{"compound": "MgHgBi", "space_group": "F-43m", "method": "r2SCAN+D3(BJ)", "E_form [eV per atom]": 0.03}
{"compound": "InBAsP", "space_group": "Pmn21", "method": "PET-OMat-S (machine-learned potential)", "E_form [eV per atom]": 0.01}
{"compound": "ordered GaSe0.25S0.75", "space_group": "P3m1", "method": "DFT (r2SCAN)", "remark": "doubtful: it includes the strain energy of another functional's geometry", "E_form [eV per atom]": -0.76}
{"compound": "double perovskite ScPb2SbO6", "method": "DFT-LDA", "remark": "doubtful: it includes the strain energy of another functional's geometry", "E_form [eV per atom]": -2.19}
{"compound": "ordered Hf0.5Zr0.5O2", "space_group": "Pmmn", "method": "optB88-vdW", "remark": "doubtful: it includes the strain energy of another functional's geometry", "E_form [eV per atom]": -3.79}
{"compound": "Cs4CoGe2O7", "space_group": "P-1", "method": "PBE+U", "E_form [eV per atom]": -1.94}
{"compound": "CsRbGe2Cl6", "space_group": "Pm", "method": "DFT (r2SCAN)", "remark": "doubtful: it includes the strain energy of another functional's geometry", "E_form [eV per atom]": -1.52}
{"compound": "PbSnO3", "space_group": "P4mm", "method": "DFT (r2SCAN)", "remark": "doubtful: it includes the strain energy of another functional's geometry", "E_form [eV per atom]": -1.66}